DFT results

compound	case	theory	remark	result
clean (101̄0) facet of Ru	HfCl4 adsorbed on a full inhibitor layer of aniline (bound by aniline → C6H6N* + ½ H2; 3.3 per nm²), less one molecule per cell,, 0.92 nm² surface unit cell	transition-state theory on rev-vdW-DF2//r2SCAN+rVV10	not checked against measurements; its electronic state is in doubt; r2SCAN+rVV10's magnetism here may be an artefact; with estimated vibrations	k_B T² d ln k_des/dT for molecular desorption at 250 °C 1.37 eV; log10 of the molecular desorption rate constant in s⁻¹ at 150 °C 1.5; log10 of the molecular desorption rate constant in s⁻¹ at 250 °C 4.7; log10 of the molecular desorption rate constant in s⁻¹ at 350 °C 6.8
clean (110) facet of Mo	MoO2Cl2 adsorbed on a full inhibitor layer of tris(dimethylamino)(methyl)silane (bound by SiMe(NMe2)3 → SiC5H15N2* + C2H6N*; 1.3 per nm²), less one molecule per cell,, 1.54 nm² surface unit cell	transition-state theory on rev-vdW-DF2//r2SCAN+rVV10	not checked against measurements; with estimated vibrations	k_B T² d ln k_des/dT for molecular desorption at 400 °C 4.75 eV; log10 of the molecular desorption rate constant in s⁻¹ at 250 °C -27.6; log10 of the molecular desorption rate constant in s⁻¹ at 400 °C -17.4; log10 of the molecular desorption rate constant in s⁻¹ at 550 °C -10.9
amorphous RuO₂ film on Ru(0001) bearing 3.8 OH/nm² (model of the native oxide on Ru)	tetrakis(dimethylamido)molybdenum adsorbed, 1.57 nm² surface unit cell	transition-state theory on optB88-vdW//r2SCAN+rVV10	not checked against measurements; includes a change of the surface's moments; includes a rearrangement of the surface; its electronic state is in doubt; one patch of a glass that a learned potential made	k_B T² d ln k_des/dT for molecular desorption at 250 °C 3.33 eV; log10 of the molecular desorption rate constant in s⁻¹ at 150 °C -17.9; log10 of the molecular desorption rate constant in s⁻¹ at 250 °C -10.3; log10 of the molecular desorption rate constant in s⁻¹ at 350 °C -5.2; log10 of the molecular desorption rate constant in s⁻¹ at 450 °C -1.5
bare Cu(111)	HfCl4 adsorbed on a full inhibitor layer of pinacolborane (bound by HBpin → BC6H12O2* + ½ H2; 2.7 per nm²), less one molecule per cell,, 1.48 nm² cell	transition-state theory on optB88-vdW//r2SCAN+rVV10	not checked against measurements; the inhibitors move aside, over an unknown barrier; with estimated vibrations	k_B T² d ln k_des/dT for molecular desorption at 250 °C 1.25 eV; log10 of the molecular desorption rate constant in s⁻¹ at 150 °C 1.9; log10 of the molecular desorption rate constant in s⁻¹ at 250 °C 4.8; log10 of the molecular desorption rate constant in s⁻¹ at 350 °C 6.7
α-cristobalite SiO2(101) with 4.9 OCH3 per nm²	MoCl5 adsorbed, 1.63 nm² cell	transition-state theory on optB88-vdW//r2SCAN+rVV10	not checked against measurements	k_B T² d ln k_des/dT for molecular desorption at 250 °C 0.78 eV; log10 of the molecular desorption rate constant in s⁻¹ at 150 °C 8.4; log10 of the molecular desorption rate constant in s⁻¹ at 250 °C 10.2; log10 of the molecular desorption rate constant in s⁻¹ at 350 °C 11.4; log10 of the molecular desorption rate constant in s⁻¹ at 450 °C 12.2
bare amorphous HfO2	HfCl4 adsorbed on a full inhibitor layer of aniline (bound by aniline → C6H6N* + H*; 1.7 per nm²), 1.19 nm² cell	transition-state theory on optB88-vdW//r2SCAN+rVV10	not checked against measurements; one patch of a glass that a learned potential made; with estimated vibrations	k_B T² d ln k_des/dT for molecular desorption at 250 °C 2.07 eV; log10 of the molecular desorption rate constant in s⁻¹ at 150 °C -7.6; log10 of the molecular desorption rate constant in s⁻¹ at 250 °C -2.9; log10 of the molecular desorption rate constant in s⁻¹ at 350 °C 0.3
hydroxylated rutile SnO₂(110) with terminal and bridging OH at 4.7 and 4.7 per nm² respectively	RuO4 adsorbed, 1.29 nm² surface unit cell	transition-state theory on r2SCAN+rVV10	not checked against measurements; sensitive to the slab's thickness	k_B T² d ln k_des/dT for molecular desorption at 250 °C 0.38 eV; base-10 logarithm of the Arrhenius A factor for non-dissociative desorption in s⁻¹ at 250 °C 15.3; log10 of the molecular desorption rate constant in s⁻¹ at 150 °C 10.8; log10 of the molecular desorption rate constant in s⁻¹ at 250 °C 11.7; log10 of the molecular desorption rate constant in s⁻¹ at 350 °C 12.2; log10 of the molecular desorption rate constant in s⁻¹ at 450 °C 12.6
Si₀.₅Ge₀.₅(100):OH,H with OH on Si and H on Ge in each dimer, alternating sides along the row	RuO4 adsorbed, 1.22 nm² surface unit cell	transition-state theory on HSE06-D3(BJ)//r2SCAN+rVV10	not checked against measurements; a lower, reacted state exists; an electron probably moves on adsorption; one random arrangement of the alloy	k_B T² d ln k_des/dT for molecular desorption at 250 °C 0.63 eV; log10 of the molecular desorption rate constant in s⁻¹ at 150 °C 8.5; log10 of the molecular desorption rate constant in s⁻¹ at 250 °C 9.9; log10 of the molecular desorption rate constant in s⁻¹ at 350 °C 10.9; log10 of the molecular desorption rate constant in s⁻¹ at 450 °C 11.5
amorphous Al₂O₃ film surface with an areal OH density of 7.2/nm²	bis(acetylacetonato)dioxomolybdenum adsorbed on a full inhibitor layer of bis(dimethylamino)dimethylsilane (bound by SiMe2(NMe2)2 + H* → SiC4H12N* + C2H7N; 1.8 per nm²), less one molecule per cell,, 1.11 nm² surface unit cell	transition-state theory on r2SCAN+rVV10	not checked against measurements; crowded by its periodic images; one patch of a glass that a learned potential made; the slab has a lower form; with estimated vibrations	k_B T² d ln k_des/dT for molecular desorption at 250 °C 1.95 eV; base-10 logarithm of the Arrhenius A factor for non-dissociative desorption in s⁻¹ at 250 °C 21.5; log10 of the molecular desorption rate constant in s⁻¹ at 150 °C -1.7; log10 of the molecular desorption rate constant in s⁻¹ at 250 °C 2.8; log10 of the molecular desorption rate constant in s⁻¹ at 350 °C 5.8
bare c-TaN(100) (distorted)	butanethiol adsorbed, 1.54 nm² surface unit cell	transition-state theory on optB88-vdW//r2SCAN+rVV10	not checked against measurements; a structure isn't fully relaxed; its electronic state is in doubt; the ideal slab's distortion is peculiar to this cell	k_B T² d ln k_des/dT for molecular desorption at 250 °C 1.24 eV; log10 of the molecular desorption rate constant in s⁻¹ at 150 °C 3.1; log10 of the molecular desorption rate constant in s⁻¹ at 250 °C 5.9; log10 of the molecular desorption rate constant in s⁻¹ at 350 °C 7.8; log10 of the molecular desorption rate constant in s⁻¹ at 450 °C 9.2
clean (0001) facet of Co	(2,4-dimethylpentadienyl)(ethylcyclopentadienyl)ruthenium adsorbed, 0.84 nm² surface unit cell	transition-state theory on optB88-vdW//r2SCAN+rVV10	not checked against measurements; a lower, reacted state exists	k_B T² d ln k_des/dT for molecular desorption at 250 °C 1.11 eV; log10 of the molecular desorption rate constant in s⁻¹ at 150 °C 4.3; log10 of the molecular desorption rate constant in s⁻¹ at 250 °C 6.9; log10 of the molecular desorption rate constant in s⁻¹ at 350 °C 8.6; log10 of the molecular desorption rate constant in s⁻¹ at 450 °C 9.8
clean TiN(100)	bis(ethylcyclopentadienyl)ruthenium adsorbed on a full inhibitor layer of 1,2-ethanedithiol (bound by ethanedithiol → C2H5S2* + ½ H2; 3.4 per nm²), 1.78 nm² surface unit cell	transition-state theory on r2SCAN+rVV10	not checked against measurements; the reference layer relaxed to a lower form; with estimated vibrations	k_B T² d ln k_des/dT for molecular desorption at 250 °C 0.76 eV; base-10 logarithm of the Arrhenius A factor for non-dissociative desorption in s⁻¹ at 250 °C 18.2; log10 of the molecular desorption rate constant in s⁻¹ at 150 °C 9.2; log10 of the molecular desorption rate constant in s⁻¹ at 250 °C 11.0; log10 of the molecular desorption rate constant in s⁻¹ at 350 °C 12.1
β-Si3N4(0001) with 6.0 Si-H and 6.0 NH per nm²	MoF6 adsorbed, 1.50 nm² cell	transition-state theory on optB88-vdW//r2SCAN+rVV10	not checked against measurements; includes a rearrangement of the surface; the adsorbed molecule has a nearly broken bond	k_B T² d ln k_des/dT for molecular desorption at 250 °C 1.21 eV; log10 of the molecular desorption rate constant in s⁻¹ at 150 °C 1.1; log10 of the molecular desorption rate constant in s⁻¹ at 250 °C 3.9; log10 of the molecular desorption rate constant in s⁻¹ at 350 °C 5.7; log10 of the molecular desorption rate constant in s⁻¹ at 450 °C 7.1
clean (110) facet of W	dimethylbis(methylcyclopentadienyl)hafnium adsorbed on a full inhibitor layer of (dimethylamino)trimethylsilane (bound by SiMe3(NMe2) → SiC5H14N* + ½ H2; 2.0 per nm²), less one molecule per cell,, 1.48 nm² surface unit cell	transition-state theory on optB88-vdW//r2SCAN+rVV10	not checked against measurements; with estimated vibrations	k_B T² d ln k_des/dT for molecular desorption at 250 °C 1.67 eV; log10 of the molecular desorption rate constant in s⁻¹ at 150 °C 0.3; log10 of the molecular desorption rate constant in s⁻¹ at 250 °C 4.1; log10 of the molecular desorption rate constant in s⁻¹ at 350 °C 6.7
clean TiSi₂(001) with the C54 structure	MoO2Cl2 adsorbed on a full inhibitor layer of butylphosphonic acid (bound by BuPO3H2 → PC4H10O3* + H*; 3.8 per nm²), less one molecule per cell,, 1.57 nm² surface unit cell	transition-state theory on rev-vdW-DF2//r2SCAN+rVV10	not checked against measurements; the slab has a lower form; with estimated vibrations	k_B T² d ln k_des/dT for molecular desorption at 400 °C 1.21 eV; log10 of the molecular desorption rate constant in s⁻¹ at 250 °C 6.2; log10 of the molecular desorption rate constant in s⁻¹ at 400 °C 8.9; log10 of the molecular desorption rate constant in s⁻¹ at 550 °C 10.5
amorphous MoO₃ with 4.1 OH/nm² (model of the native oxide on Mo)	tetrakis(dimethylamido)hafnium adsorbed on a full inhibitor layer of bis(dimethylamino)dimethylsilane (bound by SiMe2(NMe2)2 + H* → SiC4H12N* + C2H7N; 2.0 per nm²), less one molecule per cell,, 1.46 nm² surface unit cell	transition-state theory on HSE06-D3(BJ)//r2SCAN+rVV10	not checked against measurements; its electronic state is in doubt; one patch of a glass that a learned potential made; with estimated vibrations	k_B T² d ln k_des/dT for molecular desorption at 250 °C 1.84 eV; log10 of the molecular desorption rate constant in s⁻¹ at 150 °C -1.5; log10 of the molecular desorption rate constant in s⁻¹ at 250 °C 2.7; log10 of the molecular desorption rate constant in s⁻¹ at 350 °C 5.5